Ta3VS10 in Pm by PET-MAD-S 1.6+D3(BJ) (machine-learned potential) => bulk modulus K 26 GPa